Calculated properties

HSE06 ΔSCF on r2SCAN+rVV10 geometries predicts that a C atom (in C7H12NZr; bonded to H, 2 C and Zr; one of 5 alike) of the adsorbed product of the step O-Zr(C5H5)(NMe2)2* → O-ZrH(C5H5)(NMe2)* + MeN=CH2 (earlier: ZrCp(NMe2)3 binds at O-H and loses NMe2 as HNMe2) on α-cristobalite SiO₂(101) surface with 4.9 single silanol groups per nm² (adsorbed at an areal density of 0.61/nm²) (remark: its lab check passed, but had no case like this; the product may have lower forms) has a C 1s core-level binding energy (CLBE, from the surface's pre-adsorption vacuum level, aligned to one measured peak) of 290.49 eV.
PBEsol ΔSCF on r2SCAN+rVV10 geometries predicts that a C atom (in C5H3F6O2; bonded to H and 2 C) of reacted hexafluoroacetylacetone (enol) (turned into C5H3F6O2 (with H from the slab, on Si)) on H-terminated Si₀.₅Ge₀.₅(100)-(2×1) (one H per dimer atom) (adsorbed at an areal density of 0.82/nm²) (remark: its lab check passed, but had no case like this; one random arrangement of the alloy; other products may be lower) has a C 1s core-level binding energy (CLBE, from the surface's pre-adsorption vacuum level, aligned to one measured peak) of 289.49 eV.
PBEsol ΔSCF on r2SCAN+rVV10 geometries predicts that a C atom (in C3H7O; bonded to H, O and 2 C) of reacted acetone (turned into C3H7O (with H from the slab, on Si)) on silicon (100) surface (2×1) whose dimers each carry one hydrogen atom and one OH group, with all the groups on the same side of the row (adsorbed at an areal density of 0.85/nm²) (remark: other products may be lower) has a C 1s core-level binding energy (CLBE, from the surface's pre-adsorption vacuum level, aligned to one measured peak) of 290.62 eV.
r2SCAN ΔSCF on r2SCAN+rVV10 geometries predicts that a C atom (in C12H30HfN3; bonded to 2 H, N and C; one of 5 alike) of the adsorbed product of the step O-H* + Hf(NEt2)4 → O-Hf(NEt2)3* + HNEt2 on hydroxylated m-HfO₂(1̄11) slab with 2.3 singly coordinated and 2.3 bridge-bonded OH groups per nm² of surface (adsorbed at an areal density of 0.76/nm²) (remark: its lab check passed, but had no case like this; the product may have lower forms) has a C 1s core-level binding energy (CLBE, from the surface's pre-adsorption vacuum level, aligned to one measured peak) of 290.55 eV.
HSE06 ΔSCF on r2SCAN+rVV10 geometries gives a C atom (in a molecule with no bond to the surface; bonded to H and 2 C; one of 5 alike) of intact adsorbed PhSH on non-crystalline Al₂O₃ carrying 7.2 OH per nm² of surface (adsorbed at an areal density of 0.90/nm²) (remark: its lab check passed, but had no case like this; one small patch, and a learned potential made the glass; the surface is metastable, as it has a lower form) a C 1s core-level binding energy (CLBE, from the surface's pre-adsorption vacuum level, aligned to one measured peak) of 290.14 eV.
r2SCAN ΔSCF on r2SCAN+rVV10 geometries predicts that a C atom (in C2H5; bonded to 3 H and C) of reacted AlEt3 (split into C4H10Al (on O) and C2H5 (on Ga)) on clean amorphous InGaZnO₄ surface (adsorbed at an areal density of 0.86/nm²) (remark: its lab check passed, but had no case like this; one small patch, and a learned potential made the glass; other products may be lower) has a C 1s core-level binding energy (CLBE, from the surface's pre-adsorption vacuum level, aligned to one measured peak) of 290.62 eV.
PBEsol ΔSCF on r2SCAN+rVV10 geometries gives a C atom (bonded to 3 H and C; one of 3 alike) of intact adsorbed tBuCOOH on Mo(110) with half a monolayer of O adsorbed at three-fold hollows in a (2×1) pattern (adsorbed at an areal density of 0.89/nm²) (remark: its lab check passed, but had no case like this; the hole is probably overscreened in this small cell; a charge-transfer final state, so the main line may lie higher) a C 1s core-level binding energy relative to EF (calibrated against one experimental peak) of 285.53 eV.
r2SCAN ΔSCF on r2SCAN+rVV10 geometries gives a C atom (bonded to 3 H and N; C-N 1.44 Å; one of 2 alike) of intact adsorbed Ti(NMe2)4 on bare RuAl (110) substrate (adsorbed at an areal density of 1.00/nm²) (remark: its lab check passed, but had no case like this) a C 1s core-level binding energy relative to EF (calibrated against one experimental peak) of 285.46 eV.
RPBE ΔSCF on r2SCAN+rVV10 geometries gives a C atom (in C9H9O3Ru; bonded to 2 H, C and Ru; C-C 1.43 Å, C-Ru 2.23 Å) of the adsorbed product of the step Ru(dmbd)(CO)3 → C9H9O3Ru* + H* (Ru(dmbd)(CO)3 dissociates at a C-H bond of one of the diene's methyls; dmbd = 2,3-dimethylbutadiene) on Ru(0001) surface with a 1/4 ML p(2×2) oxygen adlayer in hcp hollow sites (adsorbed at an areal density of 0.99/nm²) (remark: its lab check passed, but had no case like this; the product may have lower forms) a C 1s core-level binding energy relative to EF (calibrated against one experimental peak) of 283.41 eV.
r2SCAN ΔSCF on r2SCAN+rVV10 geometries gives a C atom (bonded to 3 H and C; one of 3 alike) of intact adsorbed GaEt3 on O-terminated TiN(111) (1 ML of O on the sites of the next N layer, with H on one third of the O atoms) (adsorbed at an areal density of 1.08/nm²) (remark: its lab check passed, but had no case like this; an idealized termination; the hole is probably overscreened in this small cell) a C 1s core-level binding energy relative to EF (calibrated against one experimental peak) of 284.96 eV.
RPBE ΔSCF on r2SCAN+rVV10 geometries gives a C atom (bonded to 3 H and N; C-N 1.46 Å) of intact adsorbed SiMe3(NMe2) on Ir(111)-(2×2)-O (θ = 1/4, fcc sites) (adsorbed at an areal density of 0.98/nm²) (remark: its lab check passed, but had no case like this; at best metastable, as a reacted form is lower) a C 1s core-level binding energy relative to EF (calibrated against one experimental peak) of 285.37 eV.
r2SCAN ΔSCF on r2SCAN+rVV10 geometries predicts that a C atom (in C5H5Co; bonded to H, 2 C and Co; one of 5 alike) of reacted CoCp(CO)2 (split into C5H5Co (on Si and Ti), CO (on Ti) and CO (on Si and Ti)) on clean C54-TiSi₂(001) (adsorbed at an areal density of 0.64/nm²) (remark: its lab check passed, but had no case like this; the thin slab distorts; the surface is metastable, as it has a lower form; other products may be lower) has a C 1s core-level binding energy relative to EF (calibrated against one experimental peak) of 284.45 eV.